crystal & symmetry & system & functional & remark & result \\
\hline
zinc hexafluorostannate & R-3 & F-site O & r2SCAN with HSE06 band edges & - & number of singly occupied orbitals in the +1 charge state 2; number of singly occupied orbitals in the 0 charge state 1; number of singly occupied orbitals in the -1 charge state 0.00 \\
SrPt2S4 & P21/m & (010) surface, ending in half a plane of PtS2 over SrPtS2, from the bulk band edges & DFT-HSE06 & - & electron affinity 4.43 eV \\
Ba₂Mn₃Sb₂O₂ & I4/mmm & dilute Al solute & DFT-r2SCAN & it replaces Mn & E_sol at the solubility limit 1.89 eV; solute-induced volume change -2.1 Å³ per solute atom \\
CaHf₄S₈(10-11) surface & R-3m & terminated by 2 S, with CaHf₂ beneath & DFT-r2SCAN & - & vacuum work function 4.31 eV \\
chromium dioxide(001) surface & Pnma & terminated by 2 O, with Cr beneath & DFT-r2SCAN & - & vacuum work function 6.67 eV \\
Co3CrO8 & C2/m & - & r2SCAN+U+rVV10 & - & theoretical direct gap Eg^dir 0.72 eV \\
Cd4TeSe3 & R3m & self-trapped hole & r2SCAN+rVV10 & no self-trapped carrier was found & energy gain of the trapped state over the delocalized state 0.00 eV \\
ScSe₂ & P-1 & - & r2SCAN+rVV10 & - & E_exfol 22.4 meV/Å²; E_exf per atom 102 meV per atom; monolayer ionization energy 6.37 eV; 1L electron affinity 4.44 eV \\
corundum (aluminum oxide) & - & complex of Al-site Ca and O-site N & DFT-HSE06 & Ca_Al–N_O(+4) can rearrange into a lower defect; Ca_Al–N_O(+4) may not be converged; the host may rearrange around Ca_Al–N_O(+4) & net spin magnetic moment ms at defect charge +4 0 μB \\
BaYAgSe3 & P21/m & (100) surface, ending in Ag over Se, from the bulk band edges & DFT-HSE06 & - & electron affinity 3.53 eV \\
LiCaSi2 & Pnma & (102) surface, ending in Ca over Ca and Li & DFT-r2SCAN & - & vacuum work function 2.78 eV \\
ErIrGa(100) surface & Pnma & Er-terminated, with Ga beneath & DFT-r2SCAN & - & isotropic part of the surface stress tensor (positive for tension) 1.9 N/m \\
SrCa₄O₅ & C2/m & vacant O site, 2c (0, 0, 0.5) & r2SCAN with HSE06 band edges & further charges may be stable & (2+/+) charge transition level above the VBM 2.29 eV; (2+/+) charge transition level below the CBM 2.87 eV; (+/0) charge transition level above the VBM 3.93 eV; (+/0) charge transition level below the CBM 1.23 eV \\
SrIrO₄(010) surface & Pbcm & terminated by 2 O, with O beneath & DFT-r2SCAN & - & vacuum work function 6.43 eV \\
Y₄Mg₃Ru₂(10-1) surface & P2/m & terminated by a half-occupied layer of Mg, with YMg beneath & DFT-r2SCAN & - & outward shift δz of outer Mg atoms with respect to mid-slab -0.07 Å \\
HfAs₈O₁₈ & C2/c & O-site N, Wyckoff site 8f, x = 0.05, y = 0.46, z = 0.15 & DFT-HSE06 & - & (+/0) charge transition level above the VBM 1.41 eV; (+/0) charge transition level below the CBM 3.73 eV; (0/-) charge transition level above the VBM 1.62 eV; (0/-) charge transition level below the CBM 3.52 eV \\
AgGa₀.₇₃₃In₀.₂₆₇O₂ & R-3m & random alloy & DFT-r2SCAN & - & E_mix 17.4 meV per atom; regular solution parameter Ω 0.357 eV per shared site; mass density 7.27 g/cm^3; relative excess volume V^E/V_Vegard -0.1 % \\
strontium fluoroberyllate(010) surface & P2₁/c & SrF-terminated, with F beneath, from the bulk band edges & DFT-r2SCAN & - & ionization potential 7.89 eV \\
ZnSc₂S₄ & Fd-3m & Zn-on-Sc antisite defect, Δμ at the growth limit of lowest defect ΔHf & r2SCAN with HSE06 band edges & - & formation energy in the +1 charge state with the Fermi level at the valence band maximum 1.83 eV; formation energy in the 0 charge state with the Fermi level at the valence band maximum 1.93 eV; formation energy in the -1 charge state with the Fermi level at the valence band maximum 2.17 eV \\
ZrTiN₂(10-11) surface & R-3m & terminated by a half-occupied layer of Zr, with N beneath & DFT-r2SCAN & - & vacuum work function 2.75 eV \\
BaCaPtAl & R3m & - & r2SCAN+rVV10 & - & atomic volume 32.7 Å³/atom \\
BaCuScTe₂Se & Cmcm & Ba-site La, Δμ at the growth limit of lowest defect ΔHf & r2SCAN+rVV10 with HSE06 band edges & further charges may be stable & E_form (EF at midgap) 0.51 eV \\
bixbyite yttria & - & migration of the Na interstitial, q=+1 & DFT-HSE06 & - & migration barrier for 3D diffusion 1.08 eV \\
barium nickel vanadate(01-12) surface & R-3 & O-terminated, with Ni beneath & r2SCAN+U & - & occupied surface-state energy referenced to the valence band top 0.14 eV; isotropic part of the surface stress tensor (positive for tension) 0.4 N/m \\